DFT results

Formula & Space group & Theory & Bulk modulus K [GPa] \\
\hline
trigonal F$_{6}$Na$_{2}$Th & P321 & r²SCAN & 58 \\
orthorhombic B$_{2}$CoSc & Pnma & r²SCAN & 202 \\
trigonal F$_{6}$In$_{3}$NaO$_{2}$ & P-3m1 & r²SCAN & 46 \\
monoclinic samarium orthoniobate & P2/c & r²SCAN & 162 \\
Ni$_{6}$Co$_{6}$CeB$_{6}$ & #166 & r²SCAN & 209 \\
orthorhombic B$_{2}$MnSc & Pnma & r²SCAN & 151 \\
ZnAu2O4 & P21/c & r²SCAN & 116 \\
tetragonal LaNi$_{4}$P$_{4}$Sr & P4/mmm & r²SCAN & 94 \\